DFT results

r²SCAN on HSE06 geometries gives the Si_Hf–Si_Hf complex in m-hafnium dioxide (charge +1, spin 1/2, about C1 symmetry, nucleus: O with 3 Hf at 2.02 to 2.17 Å, 4.8 Å from the atom with the most spin) (remark: the sign means little, as η is near 1) a ¹⁷O quadrupole coupling constant of -0.50 MHz.

r²SCAN on HSE06 geometries gives the Y_Zr–Nb_Zr complex in monoclinic zirconium oxide [P2_1/c, No. 14] (charge -1, spin 1/2, about C1 symmetry, nucleus: O with 1 Nb at 2.02 Å and 2 Zr at 2.09 to 2.14 Å, 2.02 Å from the atom with the most spin) a ¹⁷O quadrupole coupling constant of -1.44 MHz and a ∫(ρ↑ − ρ↓) dV over the atom's Voronoi cell of 0.029 electrons.

r²SCAN on HSE06 geometries gives the H_i–Ti_Mg complex in magnesia [Fm-3m, No. 225] (charge 0, spin 1/2, about Cs symmetry, nucleus: O with 5 Mg at 2.11 to 2.12 Å and 1 Ti at 2.18 Å, 2.18 Å from the atom with the most spin) a ¹⁷O quadrupole coupling constant of -0.65 MHz and a ∫(ρ↑ − ρ↓) dV over the atom's Voronoi cell of 0.021 electrons.

r²SCAN on HSE06 geometries gives the Ta_Hf–La_Hf complex in ordered Hf0.5Zr0.5O2 [Pc, No. 7] (polar orthorhombic phase, Hf and Zr in alternate (001) planes, charge -1, spin 1/2, about C1 symmetry, nucleus: O with 1 Ta at 2.14 Å, 2 Zr at 2.15 to 2.26 Å and 1 Hf at 2.26 Å, 2.14 Å from the atom with the most spin) a ¹⁷O quadrupole coupling constant of 0.92 MHz and a ∫(ρ↑ − ρ↓) dV over the atom's Voronoi cell of 0.042 electrons.